hydroxylated monoclinic HfO2(001), with 7.6 bridging OH per nm², F atom (in C5HF6O2; bonded to C; one of 6 alike) of reacted hexafluoroacetylacetone (enol) (split into C5HF6O2 (on Hf) and H (on O)), coverage 0.95 per nm² | PBEsol ΔSCF on r²SCAN+rVV10 geometries (remark: not checked against measurements; other products may be lower) | core-level F 1s binding-energy shift relative to F bonded to C in gaseous Hhfac, a mean over 6 such atoms: -1.29 eV